Computed values

monoclinic ZrO2, zirconium-site ruthenium (RuZr), charge +1, spin 3/2, about C1 symmetry, nucleus: Zr with 7 O at 2.05 to 2.33 Å, 3.37 Å from the atom with the most spin | HSE06 hybrid DFT (remark: hardly checked against measurements for such a metal; the isotropic part is numerically unsure by about 3 MHz; the isotropic part lacks core polarization) | smallest-magnitude principal value of the ⁹¹Zr hyperfine tensor -3.72 MHz | intermediate-magnitude principal value of the ⁹¹Zr hyperfine tensor -4.18 MHz | largest-magnitude principal value of the ⁹¹Zr hyperfine tensor -5.85 MHz